First-principles data

AcRuSiH in P4/nmm / r2SCAN / optical dielectric constant (real part, 633 nm) 6.3 / imaginary part of the dielectric function at 633 nm 10
C24H16Cl4Cu2FeN8 in P-1 / r2SCAN with spin–orbit coupling / r²SCAN energy gap with spin-orbit interaction 1.77 eV